Simulation summary

| crystal | theory | Nb-O distance to the leaving ligand in the reactant [Å] | total Wiberg-Mayer bond order to the leaving ligand | relaxed force constant of the bond that breaks [N/m] | Bader charge on the leaving ligand in the reactant [e] | electronic dissociation energy to unrelaxed fragments [kJ/mol] |
|---|---|---|---|---|---|---|
| gas-phase reaction NbCl5(OH2) → NbCl5 + H2O | PBE0-D3(BJ) | 2.328 | 0.26 | 69 | 0.06 | 93 |